r²SCAN+rVV10 predicts that the etch step (*O)3Si(OSi(CH3)3) + HF(g) + H2O(g) → (*O)2SiF(OSi(CH3)3) + *OH + H2O(g) (HF breaking the Si-O back bond, with H2O as the proton's relay) on a-SiO2 with 2.1 OSiMe3/nm² and 2.1 OH/nm² (initial d(Si-O) = 1.59, 1.61, 1.65, 1.65 Å at the reacting Si, 1.61 Å bond broken, cell area 1.45 nm²) (remark: one patch of a glass that a learned potential made; one site of one small amorphous model; the saddle covers only part of the step; so low a frequency is only rough) has a lower limit of the transition-state imaginary vibrational frequency of 199 cm-1.